1. inverse spinel magnesium gallium oxide (space group Imma): PBEsol unit cell dimension a 5.826 angstrom, b-axis lattice constant 5.916 angstrom, lattice constant c 8.258 angstrom